Computed values

r2SCAN+D3(BJ)+SOC predicts that a neutral Pt vacancy (10-fold site) in YPt5As in P4/mmm (28-atom cell, from the pure elements) (remark: doubtful: it includes the strain energy of another functional's geometry) has an E_form of 1.4 eV.